Calculated properties

Calculations on interstitial F in Si2ON2 in Cmc21 (with the pure elements as reservoirs) with r²SCAN with HSE06 band edges (remark: a lower state may be missing; not checked against measurements) yield a formation energy with the Fermi level at midgap of -2.00 eV and an energetically most favorable charge state, Fermi level halfway between VBM and CBM of -1 e.